DFT results

r2SCAN meta-GGA gives Ta3Co4Ge2Si2 in Immm a ΔE_f of -0.42 eV per atom.